According to r2SCAN, pyrite-type platinic oxide has an atomic volume of 10.0 Å³ per atom. At the HSE06 level, the (110) surface of SrGeN2 (I-42d) (8.0 Å film) shows an average nearest-neighbour interatomic distance of 1.991 Å, a slab thickness d between the centres of the outermost atoms of 6.812 Å and a minimum distance between any two atoms of 1.741 Å. At the HSE06 level, KCdBiCl6 (P312) shows an atomic volume of 32.4 Å³ per atom. According to PBEsol, KNaTc2Cl12 (R-3m) (remark: doubtful: the cell and its end members may not have kept one structure) has a mixing enthalpy with respect to R-3m KTcCl6 and R-3m NaTcCl6 of -10.78 meV atom⁻¹.